Simulation summary

compound & symmetry & functional & result \\
\hline
EuNi$_{4}$Sb$_{2}$ (europium nickel antimonide) & I4/mcm, No. 140 & HSE12s & net magnetic moment μ 1.12 Bohr magnetons per atom \\
Zr2HfCu3 & P4/mmm & PET-OMat-S (machine-learned potential) & E$_{form}$ -0.12 eV/atom \\